Simulation summary

Task: estimate the GGA-PBE result for ordered ZnS0.5Se0.5 (space group P-4m2, tetragonal).
Answer: ΔE_f -0.75 eV/atom

Task: estimate the GGA-PBE result for Mn3Fe3GaBi (space group P-6m2) (-1% uniaxial strain along [0001]).
Answer: average volume per atom 13.5 Å3/atom

Task: estimate the revTPSS result for TiNbRu2 (space group P4/mmm) (+2% biaxial strain in the (001) plane).
Answer: mean density of states in a window of roughly ±0.2 eV centred on E_F 0.866 states/eV per atom and mean carrier speed at the Fermi energy 3.590 10⁵ m/s

Q: What does GGA-PBEsol give for TiO2-II (space group Pbcn)?
A: The lowest ω_opt(Γ) (< 0 if imaginary) is 147.0 cm-1, the average high-frequency dielectric constant is 7.512 and the long-wavelength index of refraction (isotropic average) is 2.741.
Experimentally, TiO2 (anatase, I41/amd) has a refractive index of 2.54 (at 550 nm, mean over crystal directions). Experimentally, TiO2 (rutile, P42/mnm) has an electronic permittivity of 7.37 (weighted mean over directions).

Q: What does GGA-PBE give for MnFeAs (space group P-62m, hexagonal) (remark: doubtful)?
A: The mean density of states in a window of roughly ±0.2 eV centred on E_F is 0.447 states/eV per atom and the spin polarisation of the electronic states near the Fermi level is -19.90 %.

Q: What does r²SCAN give for LiPbAs (space group P4_2/mmc, tetragonal)?
A: The average volume per atom is 28.1 Å3/atom.

Q: What does PBE+D3(BJ) give for AuVO2 (space group R-3m, rhombohedral) (ferromagnetically ordered)?
A: The lattice constant a is 2.809 Å, the c lattice constant is 23.50 Å, the theoretical density is 8.683 g/cm^3 and the mean NN distance is 2.148 Å.

Q: What does rVV10 give for Pb2Bi2Te5 (space group P-3m1)?
A: The lowest ω_opt(Γ) (< 0 if imaginary) is 23.84 cm-1.

Q: What does GGA-PBEsol give for B2 RuAl (space group Pm-3m)?
A: The mean density of states in a window of roughly ±0.2 eV centred on E_F is 0.779 states/eV per atom and the mean carrier speed at the Fermi energy is 5.659 10⁵ m/s.

Q: What does GGA-PBEsol give for PtCuSn2 (space group P-3m1, trigonal) (biaxially strained by +1.6% in the (0001) plane)?
A: The mean density of states in a window of roughly ±0.2 eV centred on E_F is 0.404 states/eV per atom, the mean carrier speed at the Fermi energy is 8.536 10⁵ m/s and the average in-plane stress (σ_xx + σ_yy)/2 (tensile > 0) is 2.782 GPa.

Q: What does MACE-MPA-0 (machine-learned potential) give for inverse spinel MgGa2O4 (space group Imma)?
A: The VRH shear modulus G is 84.83 GPa, the aggregate Young's modulus Y (VRH) is 217.7 GPa, the Poisson's ratio from the Hill-averaged bulk and shear moduli is 0.283, the polycrystalline longitudinal sound velocity is 7.384 km/s, the transverse sound velocity v_t of the polycrystalline aggregate is 4.061 km/s and the θ_D from the mean sound velocity is 615.4 K.

Q: What does GGA-PBE give for hcp Co (remark: without LO-TO splitting)?
A: The highest-frequency Γ mode without LO–TO splitting is 233 cm-1.

Q: What does r²SCAN give for GaAl3N4 (space group P-43m)?
A: The average volume per atom is 10.7 Å3/atom.

Task: estimate the PET-OMat-S (machine-learned potential) result for CuAu-type NaBi.
Answer: ΔE_f -0.29 eV/atom
Measurements on NaBi (P4/mmm) find a formation enthalpy of -15.6 kcal/mol (298 K).

Task: estimate the GGA-PBEsol result for ordered Sn0.375Si0.125Ge0.5 (space group Cm, monoclinic).
Answer: min. Ge–1NN distance 2.474 Å and longest Ge bond length in the first coordination shell 2.649 Å

Task: estimate the GGA-PBE result for Ta2NbC3 (space group P-3m1, trigonal).
Answer: average volume per atom 11.2 Å3/atom

Task: estimate the r²SCAN result for AlInO3 (space group R-3c, rhombohedral).
Answer: calculated minimum direct band gap 2.806 eV

Q: What does GGA-PBEsol give for In3P2Sb (space group P3m1, trigonal) (biaxially strained by -1% in the (0001) plane)?
A: The energy relative to the unstrained structure is 2.492 meV/atom and the average in-plane stress (σ_xx + σ_yy)/2 (tensile > 0) is -1.205 GPa.

Task: estimate the GLLB-SC result for Ge3Si3N8 (space group C2) (+1.2% uniaxial strain along [001]).
Answer: electron effective mass m* 0.36 m0

Q: What does r²SCAN give for NbSiC2 (space group P6_3mc, hexagonal) (remark: doubtful: it includes the strain energy of another functional's geometry)?
A: The ΔE_f is 0.02 eV/atom.

Task: estimate the GGA-PBEsol result for Cu2InGaO4 (space group P-3m1) (-1.2% uniaxial strain along [1-100]).
Answer: mean ε_trans 0.329 %

Q: What does rVV10 give for ordered Sn0.5Ge0.5S (space group Pmc2_1, orthorhombic)?
A: The electron effective mass m* is 0.31 m0.

Q: What does GGA-PBE give for β-Cu2P2O7 (space group C2/m, monoclinic)?
A: The theoretical density is 3.855 g/cm^3, the mean NN distance is 1.621 Å, the lattice constant a is 7.178 Å, the lattice parameter b is 8.266 Å, the c lattice constant is 4.688 Å and the angle between the a and c axes of the conventional cell is 111.2 °.
Experimentally, Cu2P2O7 (C2/c) has a density of 4.15 g/cm³.

Q: What does MACE-MPA-0 (machine-learned potential) give for BaPbRu2O6 (space group P4/mmm, tetragonal)?
A: The ΔE_f is -1.46 eV/atom.